crystal & symmetry & system & theory & remark & result \\
\hline
alpha-quartz SiO2 & P3221 & Al on Si's site next to Sn on Si's site, net spin 0 μB at charge -1 and 1 μB at charge -2 & DD-r2SCAN & the same atoms are lower as another defect; the pair isn't bound at some charges & offset ΔQ of the potential energy curve minima for charge states -1 and -2 5.80 amu^½ Å; maximum ionic displacement between the -1 and -2 charge states 0.53 angstrom \\
antipolar Pbca-ZrO$_{2}$ with 12.5% of the host cations replaced by aluminum and 6.25% by molybdenum & - & no applied stress, one SQS realization with cell contents Zr$_{26}$Al$_{4}$Mo$_{2}$O$_{64}$ & HSE06 on r2SCAN+rVV10 geometries & not checked against measurements & calculated VBM–CBM gap (counting any defect levels) 3.23 eV \\